- CdSnSi2O6 (space group C2/c), neutral Sn-on-Cd antisite, 40-atom cell, from the pure elements: r2SCAN defect formation energy 1.0 eV
- InN6Sc5 (space group P-3m1, No. 164), neutral N vacancy (site 1 of 3), 48-atom supercell, elemental reference states: PBEsol defect formation energy 3.5 eV
- AgCu3Pt (space group R3m, No. 160), neutral Ag-on-Pt antisite defect, 35-atom supercell, elemental reference states: r2SCAN+SOC (remark: doubtful: it includes the strain energy of another functional's geometry) defect formation energy 0.6 eV
- Al2N3Sc (space group Immm, No. 71), neutral Al vacancy, 30-atom supercell, elemental reference states: PBEsol (remark: doubtful) defect formation energy 7.5 eV
- AlB2-type B2Mg, neutral H interstitial, B-rich environment, 24 atoms per supercell: LDA defect formation energy 0.4 eV
- Al2AsBi (space group P3m1, No. 156), neutral As-on-Al antisite defect (next to 1 As and 3 Bi), 36-atom supercell, elemental reference states: PBE defect formation energy 1.1 eV
- AlInO6Zn3 (space group R3m, No. 160), neutral O vacancy (site 3 of 6), 33-atom supercell, elemental reference states: PBEsol defect formation energy 4.4 eV
- N2TiZr (space group R-3m, No. 166), neutral N vacancy (next to 6 Zr), 32-atom supercell, elemental reference states: PBE (remark: doubtful: it includes the strain energy of another functional's geometry) defect formation energy 3.4 eV
- GeO4Ti (space group I41/a, No. 88), neutral O vacancy, 24-atom supercell, elemental reference states: SevenNet-0+D3(BJ) (machine-learned potential) defect formation energy 3.6 eV
- CaCu5-type LaNi5, neutral Ni vacancy (6-fold site), La-rich environment, 36 atoms per supercell: r2SCAN (remark: doubtful) defect formation energy 0.5 eV
- NaReO4 (space group C2/c), neutral Na vacancy, 24-atom cell, from the pure elements: PET-OMat-S (machine-learned potential) defect formation energy 4.7 eV
- CIn2Te (space group R3m, No. 160), neutral In-on-Te antisite defect, biaxially strained by -1% in the (0001) plane (ordered-cell indices), supercell of 28 atoms, chemical potentials of the pure elements: PBE defect formation energy 1.3 eV
- CoNi3Si8 (space group Pmmm, No. 47), neutral interstitial Co, 24-atom supercell, elemental reference states: PET-OMat-S (machine-learned potential) defect formation energy -0.1 eV
- As3RbZn4 (space group P4/mmm, No. 123), neutral As-on-Zn antisite defect, 32-atom supercell, elemental reference states: LDA (remark: doubtful: it includes the strain energy of another functional's geometry) defect formation energy 1.5 eV
- GaIn5P6 (space group P3m1, No. 156), neutral In vacancy (site 3 of 5), 36-atom supercell, elemental reference states: r2SCAN (remark: doubtful: it includes the strain energy of another functional's geometry) defect formation energy 4.6 eV
- Ag2NiSn (space group P4/nmm, No. 129), neutral Ag-on-Sn antisite defect, 32-atom supercell, elemental reference states: PBEsol (remark: doubtful) defect formation energy 0.6 eV